ZrSnPtTe6 (Cm) by r²SCAN → formation energy per atom -0.51 eV atom⁻¹